First-principles data

| Crystal | Case | Theory | Remark | Quadrupole coupling C_Q of ¹⁷O [MHz] | Field-gradient asymmetry η |
|---|---|---|---|---|---|
| amorphous InGaZnO4 | O atom (bonded to 3 In and 1 Zn at 2.03 to 2.24 Å), defect-free, quenched sample 5 | r2SCAN | such values missed their lab check; a learned potential made the glass | 2.76 | 0.70 |